formula  case  theory  remark  shift of the onset of the O K-edge absorption (relative to the same atom without the defect) [eV]  shift of the centroid of the O K-edge absorption (relative to the same atom without the defect) [eV]
amorphous In-Ga-Zn oxide (In:Ga:Zn = 2:1:2)  O atom (neighbours Ga at 1.81 Å (which has 4 O), In at 2.01 Å (4 O), Zn at 2.02 Å (4 O); 1.88 Å from the defect) at an O vacancy (charge +2; the missing O was bonded to 2 In, 1 Ga and 1 Zn; nearest metals Ga at 2.1 Å, Zn at 2.4 Å, In at 2.4 Å, In at 2.6 Å and Ga at 3.2 Å)  r²SCAN with half a core hole  such values missed their lab check; a learned potential made the glass  0.22  0.11
InGaZnO4 with an amorphous structure  O atom (of a hydroxyl; neighbours Zn at 2.03 Å (which has 4 O), In at 2.19 Å (5 O), Zn at 2.42 Å (5 O); H at 0.977 Å; 0.98 Å from the defect) at interstitial H (charge +1; as a hydroxyl; nearest metals Ga at 2.3 Å, Zn at 2.5 Å, Zn at 2.5 Å, In at 2.6 Å and Zn at 2.7 Å)  r²SCAN with half a core hole  such values missed their lab check; a learned potential made the glass  2.50  1.29
amorphous In-Ga-Zn oxide (In:Ga:Zn = 1:3:2)  O atom (neighbours Ga at 1.81 Å (which has 4 O), In at 2.11 Å (5 O), In at 2.34 Å (5 O); 2.06 Å from the defect) at an O vacancy (charge +2; the missing O was bonded to 1 In, 1 Ga and 1 Zn; nearest metals Zn at 1.7 Å, Ga at 2.0 Å, In at 2.3 Å, Ga at 2.6 Å and Ga at 2.8 Å)  LAK with a full core hole on r²SCAN geometries  such values missed their lab check; a learned potential made the glass  0.02  -0.18
non-crystalline In–Ga–Zn oxide with [In]:[Ga]:[Zn] = 1:1:4  O atom (of a hydroxyl; neighbours Zn at 2.01 Å (which has 4 O), Zn at 2.09 Å (5 O), In at 2.21 Å (6 O); H at 0.974 Å; 0.97 Å from the defect) at interstitial H (charge +1; as a hydroxyl; nearest metals Zn at 2.3 Å, Zn at 2.5 Å, Zn at 2.5 Å, In at 2.6 Å and Ga at 2.7 Å)  r²SCAN with half a core hole  such values missed their lab check; a learned potential made the glass  2.03  1.48
amorphous oxide of In and Ga in the atomic ratio 1:1  O atom (of a hydroxyl; neighbours In at 2.13 Å (which has 6 O), In at 2.13 Å (5 O); H at 0.982 Å; 0.98 Å from the defect) at interstitial H (charge +1; as a hydroxyl; nearest metals Ga at 2.4 Å, In at 2.7 Å, In at 2.8 Å, Ga at 3.1 Å and Ga at 3.3 Å)  r²SCAN with half a core hole  such values missed their lab check; a learned potential made the glass  1.76  1.28
non-crystalline In–Ga–Zn oxide with [In]:[Ga]:[Zn] = 4:1:1  O atom (neighbours Ga at 1.88 Å (which has 4 O), In at 2.10 Å (5 O), In at 2.11 Å (4 O); 2.62 Å from the defect) at an O vacancy (charge 0; the missing O was bonded to 4 In; nearest metals In at 1.7 Å, In at 1.9 Å, In at 2.4 Å, In at 2.7 Å and In at 3.5 Å)  r²SCAN with half a core hole  such values missed their lab check; a learned potential made the glass  -0.50  -0.47
non-crystalline In–Ga–Zn oxide with [In]:[Ga]:[Zn] = 5:1:3  O atom (neighbours Ga at 1.84 Å (which has 4 O), In at 2.19 Å (6 O), In at 2.28 Å (6 O), Zn at 2.35 Å (5 O); 2.68 Å from the defect) at an O vacancy (charge +2; the missing O was bonded to 2 In and 1 Zn; nearest metals Zn at 2.2 Å, In at 2.3 Å, In at 2.7 Å, Zn at 3.2 Å and In at 3.3 Å)  r²SCAN with half a core hole  such values missed their lab check; a learned potential made the glass  -0.13  -0.17
non-crystalline In–Ga–Zn oxide with [In]:[Ga]:[Zn] = 3:1:1  O atom (of a hydroxyl; neighbours In at 2.14 Å (which has 4 O), In at 2.25 Å (6 O), In at 2.40 Å (6 O); H at 0.990 Å; 0.99 Å from the defect) at interstitial H (charge +1; as a hydroxyl; nearest metals In at 2.6 Å, In at 2.7 Å, In at 2.8 Å, Ga at 2.8 Å and In at 3.0 Å)  r²SCAN with a full core hole  such values missed their lab check; a learned potential made the glass  2.05  0.96
Ga2O3 with an amorphous structure  O atom (neighbours Ga at 1.82 Å (which has 4 O), Ga at 1.87 Å (5 O), Ga at 1.94 Å (5 O); 3.14 Å from the defect) at an O vacancy (charge +2; the missing O was bonded to 3 Ga; nearest metals Ga at 1.8 Å, Ga at 2.2 Å, Ga at 2.4 Å, Ga at 2.4 Å and Ga at 3.2 Å)  LAK with a full core hole on r²SCAN geometries  such values missed their lab check; a learned potential made the glass; includes a lasting rearrangement of the glass  0.62  0.56
non-crystalline In–Ga–Zn oxide with [In]:[Ga]:[Zn] = 1:3:6  O atom (of a hydroxyl; neighbours Zn at 2.00 Å (which has 4 O), Zn at 2.12 Å (5 O), Zn at 2.19 Å (5 O); H at 0.990 Å; 0.99 Å from the defect) at interstitial H (charge +1; as a hydroxyl; nearest metals Zn at 2.4 Å, Zn at 2.5 Å, Zn at 2.6 Å, Zn at 2.8 Å and Zn at 2.9 Å)  r²SCAN with half a core hole  such values missed their lab check; a learned potential made the glass; includes a lasting rearrangement of the glass  1.42  0.88
amorphous oxide of In and Zn in the atomic ratio 1:1  O atom (neighbours Zn at 1.97 Å (which has 3 O), In at 2.12 Å (5 O), In at 2.23 Å (5 O), In at 2.27 Å (6 O); 2.7 Å from the defect) at an O vacancy (charge +2; the missing O was bonded to 2 In and 2 Zn; nearest metals Zn at 2.3 Å, In at 2.5 Å, In at 2.7 Å, Zn at 3.1 Å and Zn at 3.2 Å)  r²SCAN with a full core hole  such values missed their lab check; a learned potential made the glass  -0.12  0.01
amorphous oxide of In and Zn in the atomic ratio 1:3  O atom (neighbours Zn at 1.96 Å (which has 4 O), In at 2.18 Å (6 O), In at 2.26 Å (6 O), In at 2.38 Å (6 O); 3.27 Å from the defect) at an O vacancy (charge 0; the missing O was bonded to 1 In and 3 Zn; nearest metals Zn at 1.8 Å, Zn at 1.8 Å, Zn at 1.8 Å, In at 2.2 Å and Zn at 3.1 Å)  LAK with a full core hole on r²SCAN geometries  such values missed their lab check; a learned potential made the glass; includes a lasting rearrangement of the glass  -0.54  0.11